First-principles data

Formula; Space group; System; Functional; Remark; Result
monoclinic InAlO3; C2/m; -; PBEsol; doubtful; directionally averaged hole effective mass (harmonic mean) 4.707 m₀
monoclinic Ge7C; C2/m; -; GFN1-xTB (tight binding); -; density of electronic states g(E) within roughly 0.4 eV on either side of the Fermi level 0.105 states/eV per atom
trigonal ScLuAl2O6; P-3m1; point defect F_{O} (site 1 of 3), 1 out of 18; PBEsol; doubtful: it includes the strain energy of another functional's geometry; energy of substitution 1.66 eV
CaMgRh4O8; F-43m; -; PBEsol; -; formation enthalpy -1.32 eV atom⁻¹
triclinic Si3C; P-1; -; GFN1-xTB (tight binding); -; density of electronic states g(E) within roughly 0.4 eV on either side of the Fermi level 0.133 states/eV per atom
Al3GaAs4; P3m1; -; MACE-MPA-0 (machine-learned potential); -; cell volume per atom 23.6 Å³/atom
rhombohedral Cs2TiCl3Br3; R3m; -; PBEsol; -; B_0 11 GPa
Al3Ir; P63/mmc; Mo substituting for Al, 1 in 36; PBEsol; doubtful: it includes the strain energy of another functional's geometry; energy of substitution 0.01 eV